First-principles data

compound	system	theory	remark	energy gained by moving H from an interstitial site 8.4 Å into Si0.5Ge0.5 to the bound site, EF at the gap centre of Si0.5Ge0.5 [eV]	binding energy (bound if positive) versus interstitial H at a depth of 8.4 Å in Si0.5Ge0.5, Fermi energy at the CBM of Si0.5Ge0.5 [eV]
regular Si-Si bond + H, near the SiO2/Si0.5Ge0.5(001) interface (Si0.5Ge0.5 strained to Si)	1.6 Å into the Si0.5Ge0.5 from interface 1	hybrid DFT (HSE06)	one site in one model; its depth differs with its charge; not checked against measurements	0.17	0.17